DFT results

compound; space group; system; theory; calculated band gap [eV]
CdMgSn2O6; No. 146; -2.4% (11-20) biaxial strain; r2SCAN+D3(BJ); 2.26